Calculated properties

[r2SCAN meta-GGA] CoAg2Cu (space group Pmm2), Zn substituting for Cu, 1 in 8 (remark: doubtful: the cells may be in different spin or electronic states, so their differences needn't come from the stated change): unit cell dimension a = 2.744 Å, unit cell dimension b = 4.511 Å, c lattice constant = 4.769 Å, average of the 12 shortest interatomic distances from the doping site = 2.778 Å, per-atom volume change ΔV/V0 = 1.345 %
[r2SCAN meta-GGA] Pt3PdTe8 (space group C2/m), I substituting for Te (site 1 of 3), 1 in 24: unit cell dimension a = 10.95 Å, unit cell dimension b = 8.110 Å, c lattice constant = 8.895 Å, average of the 3 shortest interatomic distances from the doping site = 2.878 Å, per-atom volume change ΔV/V0 = 1.103 %
[GGA-PBEsol] Ti6WCo5 (space group Immm, No. 71): unit cell dimension a = 4.200 Å, unit cell dimension b = 5.966 Å, c lattice constant = 12.56 Å, calculated density = 8.079 g/cc, ⟨dNN⟩ = 2.537 Å, average distance between Ti and its 14 nearest neighbours = 2.744 Å
[r2SCAN meta-GGA] NbW4CN4 (space group P3m1, No. 156), P_N defect (site 3 of 4), 8.33% P: unit cell dimension a = 2.926 Å, c lattice constant = 14.47 Å, average of the 6 shortest interatomic distances from the doping site = 2.376 Å, per-atom volume change ΔV/V0 = 3.277 %
[r2SCAN meta-GGA] Ca3Mg7In4 (space group P-1, No. 2), Ba_Ca defect (18-fold site), 1 in 6: unit cell dimension a = 4.766 Å, unit cell dimension b = 9.054 Å, c lattice constant = 9.593 Å, average of the 18 shortest interatomic distances from the doping site = 3.869 Å, per-atom volume change ΔV/V0 = 2.859 %
[r2SCAN meta-GGA] Mg2ScTi3S8 (space group R-3m, No. 166), N_S defect (next to 1 Mg and 3 Ti), 1 in 16: unit cell dimension a = 7.175 Å, c lattice constant = 18.12 Å, average of the 4 shortest interatomic distances from the doping site = 2.055 Å, per-atom volume change ΔV/V0 = -3.372 %
[r2SCAN meta-GGA] HgSe (space group P42/mnm), In substituting for Hg, 1 in 16: unit cell dimension a = 7.558 Å, c lattice constant = 4.401 Å, average of the 4 shortest interatomic distances from the doping site = 2.636 Å, per-atom volume change ΔV/V0 = 0.865 %
[r2SCAN meta-GGA] C15 TaV2 (space group Fd-3m), Mg substituting for V, 1 in 16: unit cell dimension a = 7.137 Å, average of the 6 shortest interatomic distances from the doping site = 2.608 Å, per-atom volume change ΔV/V0 = 1.457 %
[HSE06 hybrid DFT] MgZn2S3 (space group Imm2, No. 44): unit cell dimension a = 3.887 Å, unit cell dimension b = 11.68 Å, c lattice constant = 5.510 Å, calculated density = 3.337 g/cc, ⟨dNN⟩ = 2.364 Å, minimum distance between any two atoms = 2.351 Å
[r2SCAN meta-GGA] Mo5B3 (space group Fmmm, No. 69), S_B defect (10-fold site), 1 in 12: unit cell dimension a = 8.344 Å, unit cell dimension b = 8.343 Å, c lattice constant = 10.93 Å, average of the 10 shortest interatomic distances from the doping site = 2.579 Å, per-atom volume change ΔV/V0 = 1.250 %
[r2SCAN meta-GGA] ZrCuAl (space group Imma), Hf substituting for Zr, 8.33% Hf: unit cell dimension a = 5.108 Å, unit cell dimension b = 5.241 Å, c lattice constant = 7.233 Å, average of the 16 shortest interatomic distances from the doping site = 3.048 Å, per-atom volume change ΔV/V0 = -0.227 %
[r2SCAN meta-GGA] CaZn4Ge3 (space group P4/mmm, No. 123), Si_Ge defect (8-fold site), 1 in 12: unit cell dimension a = 4.310 Å, c lattice constant = 7.968 Å, average of the 8 shortest interatomic distances from the doping site = 2.543 Å, per-atom volume change ΔV/V0 = -0.588 %
[HSE06 hybrid DFT] Ca2Ta2O7 (space group Fd-3m), P substituting for O (next to 2 Ta), 1 in 28: unit cell dimension a = 10.54 Å, average of the 2 shortest interatomic distances from the doping site = 2.381 Å, per-atom volume change ΔV/V0 = 3.139 %
[r2SCAN meta-GGA] FeCo2PdNi4 (space group P-4m2): unit cell dimension a = 3.617 Å, c lattice constant = 6.965 Å
[GGA-PBEsol] MgNiSi3 (space group C2/m, No. 12), Cu_Ni defect, 1 in 10: unit cell dimension a = 3.749 Å, unit cell dimension b = 21.32 Å, c lattice constant = 3.809 Å, average of the 5 shortest interatomic distances from the doping site = 2.306 Å, per-atom volume change ΔV/V0 = 0.317 %
[r2SCAN meta-GGA] zinc (space group C2/m, No. 12): unit cell dimension a = 13.44 Å, unit cell dimension b = 7.760 Å, c lattice constant = 9.628 Å
[r2SCAN meta-GGA] In5AlP4As2 (space group Pm, No. 6), Te_P defect (site 3 of 4), 1 in 16: unit cell dimension a = 5.947 Å, unit cell dimension b = 4.196 Å, c lattice constant = 12.57 Å, average of the 4 shortest interatomic distances from the doping site = 2.865 Å, per-atom volume change ΔV/V0 = 1.957 %
[r2SCAN meta-GGA] L12 NbRh3, Cu_Rh defect, 4.17% Cu: unit cell dimension a = 3.862 Å, average of the 12 shortest interatomic distances from the doping site = 2.726 Å, per-atom volume change ΔV/V0 = -0.290 %
[r2SCAN meta-GGA] PdAl2 (space group Fm-3m), Li substituting for Pd, 1 in 8: unit cell dimension a = 5.909 Å, average of the 8 shortest interatomic distances from the doping site = 2.599 Å, per-atom volume change ΔV/V0 = 0.325 %
[r2SCAN meta-GGA] lithium niobite (LiNbO2), Ni_Li defect, 1 in 8: unit cell dimension a = 2.909 Å, c lattice constant = 10.48 Å, average of the 6 shortest interatomic distances from the doping site = 2.147 Å, per-atom volume change ΔV/V0 = 1.156 %
[r2SCAN meta-GGA] 6H-BaFeO3 (space group P6_3/mmc, No. 194), Ca_Ba defect (site 2 of 2), 1 in 6: unit cell dimension a = 5.587 Å, c lattice constant = 13.61 Å, average of the 12 shortest interatomic distances from the doping site = 2.790 Å, per-atom volume change ΔV/V0 = -1.728 %
[r2SCAN meta-GGA] Ta3MoZn8 (space group P3m1, No. 156): unit cell dimension a = 4.975 Å, c lattice constant = 8.011 Å
[r2SCAN meta-GGA] Sc4SiTe3 (space group I4/mmm, No. 139), P_Te defect (site 1 of 2), 1 in 15: unit cell dimension a = 5.747 Å, c lattice constant = 11.64 Å, average of the 6 shortest interatomic distances from the doping site = 2.765 Å, per-atom volume change ΔV/V0 = -1.508 %
[r2SCAN meta-GGA] Sn2GeSi (space group P-6m2, No. 187): unit cell dimension a = 4.281 Å, c lattice constant = 14.09 Å